DFT results

At the scalar-relativistic LDA level, the isolated neutral Fe–Cs diatomic system (lowest state found, head-on (180° c.m. scattering), c.m. energies) (remark: not checked against measurements) shows a distance of closest approach (at 1 eV) of 1.905 Å, a distance of closest approach (at 3 eV) of 1.769 Å, a distance of closest approach (at 10 eV) of 1.570 Å, a distance of closest approach (at 30 eV) of 1.351 Å, a distance of closest approach (at 100 eV) of 1.087 Å and a distance of closest approach (at 300 eV) of 0.861 Å.